Calculated properties

According to PBEsol on rescaled r2SCAN geometries, a free-standing 0.5 nm thick (010) film of NiSi (space group Pnma) (3 atomic layers) (remark: not checked against measurements) has a formation energy per atom relative to the parent bulk crystal at 0 K of 0.619 eV per atom and an excess energy normalized by the nominal surface area at 0 K of 2.10 J/m2.
According to HSE06 on r2SCAN geometries, Mo diffusion by exchange with a vacancy in Ta₂C (space group P3̄m1, #164) (on Ta's site, paired with a vacancy of Ta) (remark: not checked against measurements; a hybrid on so coarse a k-mesh is unreliable in a metal; activation energies built on it missed their lab check) has an in-plane migration barrier, (001) plane of 3.52 eV and a peak energy of the highest impurity–vacancy exchange step, measured from the most strongly bound impurity–vacancy pair of 3.52 eV.